With SevenNet-0 (machine-learned potential), we obtain for HfZrO4 in No. 14 a total-energy difference E − E_P-4m2 of -17.61 meV atom⁻¹.